Simulation summary

* Mg2CdSe3 (space group Cc), interstitial Al: r²SCAN+rVV10, against HSE06's band edges defect's deepest level, from the nearer band edge 1.12 eV
* PbSn3(211) surface (space group P-4m2, no. 115): r²SCAN+rVV10 surface energy 0.69 J/m2
* Sr2NiMoO6 (space group I4/m), (100) surface: HSE06, as a correction to r²SCAN+U+rVV10 (remark: about 0.7 eV less on a face of like energy) ionisation energy by HSE06 6.92 eV, electron affinity by HSE06 at the most stable face 3.51 eV
* Cs2Te3 (space group Cmc2_1, no. 36): HSE06 net moment 0.00 μB/atom
* Li2FeSiO4 (space group Pmn21): r²SCAN+U energy of formation -2.49 eV/atom
* MgAuSb (space group F-43m): RPBE (remark: −2.98 eV on another face) adsorption energy of H less that of OOH by RPBE -2.46 eV
* Nb3Si (space group I-4, no. 82): r2SCAN shear modulus 68 GPa, Young's modulus 181 GPa
* Ti3AuN (space group Pm-3m, no. 221): PBEsol volume 13.7 Å³/atom